r2SCAN meta-GGA run on Ta2WAu (space group Ama2) finished: average distance d_avg from Ta to the 14 nearest atoms = 2.998 angstrom
MS0 run on L12 PuPd3 (space group Pm-3m), (111) surface, 4.7 Å film (remark: doubtful: it includes the strain energy of another functional's geometry) finished: surface formation energy = 1.43 J m⁻²
DFT-LDA run on Sn3Si5 (space group P3m1), neutral vacant Sn site (next to 4 Sn), 32-atom cell (remark: doubtful) finished: electronic DOS in a window of about ±0.4 eV centered on the Fermi energy = 0.229 states/eV per atom
HSE06 hybrid DFT run on Ti3Ru2Sn3 (space group P-62m), (10-10) surface, 12.6 Å film finished: theoretical Eg = 0.00 eV
DFT-LDA run on BaPtAl6 (space group P4/mmm) finished: electronic DOS in a window of about ±0.4 eV centered on the Fermi energy = 0.294 states/eV per atom
DFT (PBEsol) run on (110) Pt5Pd3 surface (space group P4/mmm), 7.8 Å film finished: E_vac − EF = 5.51 eV
optPBE-vdW run on Ba4Ag8SnBiAs6 (space group I-42m) (remark: doubtful) finished: electronic DOS in a window of about ±0.4 eV centered on the Fermi energy = 0.327 states/eV per atom
DFT (PBEsol) run on Co2AgSn4 (space group R-3m) finished: atomic volume = 19.1 Å³/atom
r2SCAN meta-GGA run on CdAl4Sb4S (space group R3m), (11-20) surface, 6.5 Å film finished: surface formation energy = 0.62 J m⁻²
r²SCAN+SOC run on Ti3InN2 (space group P63/mmc), neutral Ti-on-In antisite, 48-atom cell finished: electronic DOS in a window of about ±0.4 eV centered on the Fermi energy = 0.528 states/eV per atom
r2SCAN meta-GGA run on InAl3As2Sb2 (space group Cm) finished: lattice parameter a = 15.71 angstrom, unit-cell parameter b = 4.264 angstrom, unit-cell parameter c = 7.361 angstrom
DFT (PBEsol) run on La9AlSn2 (space group P4/mmm), Bi at the Sn position, 1 in 4 finished: substitution energy E_sub = -0.12 eV
HSE06 hybrid DFT run on Cs2BiF6 (space group P-3m1), neutral vacant F site, 27-atom cell, from the pure elements (remark: doubtful: it includes the strain energy of another functional's geometry) finished: formation enthalpy = 0.30 eV
HSE06 hybrid DFT run on Sc3In3TiSe8 (space group R-3m) finished: theoretical HOMO-LUMO gap = 0.180 eV
rMS-RPBEl run on A15 Mo3Pt, Nb at the Mo position, 1 in 24 finished: electronic DOS in a window of about ±0.4 eV centered on the Fermi energy = 0.986 states/eV per atom
DFT-LDA run on Pt3Bi4Te2 (space group P31m) finished: electronic DOS in a window of about ±0.4 eV centered on the Fermi energy = 0.458 states/eV per atom